Computed values

At the PBEsol level, tetragonal La₂Mn₃RhP₄ (space group P-4m2, #115) shows a density of states within about 0.4 eV of the Fermi level of 0.744 states/eV per atom.
At the r2SCAN level, the point defect Ta_Hf in tetragonal Hf₂ZrIr₉ (space group P4/mmm, #123) (1 out of 4) shows a density of states within about 0.4 eV of the Fermi level of 0.638 states/eV per atom.
According to r2SCAN, the point defect W_Mn in L10 MnAl (1 out of 16) has a density of states within about 0.4 eV of the Fermi level of 0.538 states/eV per atom, a spin polarisation near the Fermi level of -31.75 %, a net spin moment of the cell of 41.95 μB and a largest spin moment on one atom of 2.998 μB.
At the PBEsol level, the point defect Si_B in rhombohedral Ba₂MgB₂O₆ (space group R-3m, #166) (dopant: Si, 25%) shows a net spin moment of the cell of 0.997 μB and a largest spin moment on one atom of 0.170 μB.
According to HSE06, the (11-20) face of hexagonal RbZnP (space group P-6m2, #187) (film 12.2 angstroms in thickness) has a mean distance to the nearest neighbour of 2.646 Å, a distance between the film's outermost nuclei of 11.50 Å and a shortest distance between two atoms of 2.203 Å.
According to r2SCAN, the (10-11) surface of Li2ZrF6 (space group P-31m) (6.3 Å film) has a surface energy of 0.4 J/m².
At the r2SCAN+rVV10 level, monoclinic Si₄SeS₃ (space group C2, #5) shows a volume of 25 Å³ per atom.
At the r2SCAN+rVV10 level, the (11-20) face of hexagonal CrN₂ (space group P-6m2, #187) (film 5.4 angstroms in thickness) (remark: doubtful) shows a net magnetic moment of 0.3 μB per atom.
At the HSE12 level, tetragonal TiRh₂Ge (space group I4/mmm, #139) shows a volume of 14 Å³ per atom.
At the r2SCAN level, the (001) face of orthorhombic RuRh₅Al₆ (space group Immm, #71) (film 12.6 angstroms in thickness) shows a surface energy of 2.2 J/m².
At the HSE06 level, the (010) face of orthorhombic Ni₅In₃Sn₂ (space group Cmcm, #63) (film 12.7 angstroms in thickness) (remark: doubtful: it includes the strain energy of another functional's geometry) shows a surface energy of 1.3 J/m².
According to LDA, orthorhombic SiGeC₂ (space group Pmn2₁, #31) has a hole mass (harmonic mean over directions) of 0.630 m_e and an energy of mixing from SiC and GeC in the P42/mnm structure of 16.08 meV/atom.
According to r2SCAN, Ag5Cu3 (space group Cm) has a lattice constant a of 5.632 Å, a lattice constant b of 5.632 Å and a lattice constant c of 8.136 Å.
According to LDA, the (101) surface of bct Sn (space group I4/mmm) (15.4 Å film) has a density of states within about 0.2 eV of the Fermi level of 0.616 states/eV per atom.
According to PBEsol, CeScSi (space group I4/mmm) has a computed band gap of 0.0 eV.
According to HSE06, the (10-10) surface of Zr2VCo3 (space group P63/mmc) (13.0 Å film) (remark: doubtful: it includes the strain energy of another functional's geometry) has a surface energy of 2.4 J/m².
At the PBEsol level, the point defect Mg_Cu in tetragonal KCuH₂ (space group I-42d, #122) (1 out of 8) (remark: doubtful: the moment doesn't fit the electron count, so bands are partly filled on this k-mesh) shows a net spin moment of the cell of 0.704 μB and a largest spin moment on one atom of 0.020 μB.
At the SevenNet-0 (machine-learned potential) level, orthorhombic Au₈Ag₃In₂ (space group Cmmm, #65) shows a shear modulus (Hill average) of 14.46 GPa, a Young's modulus (Hill average) of 41.00 GPa, a Poisson's ratio (Hill average) of 0.418, a longitudinal speed of sound in a polycrystal of 2.818 km/s, a transverse speed of sound in a polycrystal of 1.058 km/s and an elastic Debye temperature of 129.4 K.
At the PBEsol level, the neutral point defect V_Cs in orthorhombic Cs₂Pd₂CoS₄ (space group Fmmm, #69) (36-atom supercell) shows a net spin moment of the cell of 5 μB and a largest spin moment on one atom of 1.137 μB.
At the HSE06 level, the (11-20) face of trigonal BaSrPd₂P₂ (space group P-3m1, #164) (film 6.2 angstroms in thickness) shows a computed band gap of 0.0 eV.
According to r2SCAN, the neutral point defect V_In (site 1 of 4) in tetragonal SrMg₂In₉ (space group P4/mmm, #123) (24-atom supercell) has a density of states within about 0.4 eV of the Fermi level of 0.406 states/eV per atom.
According to r2SCAN+SOC, the point defect Cd_Ir in L10 NbIr (1 out of 16) has a density of states within about 0.4 eV of the Fermi level of 0.728 states/eV per atom.
According to LDA, tetragonal Sc₆InGa (space group P4/mmm, #123) has a density of states within about 0.4 eV of the Fermi level of 1.395 states/eV per atom.
At the B3PW91 level, Rb2SeBr4 (space group I4/mmm) shows a computed widest gap near the Fermi level of 3.404 eV and a computed gap between filled and empty levels of 3.404 eV.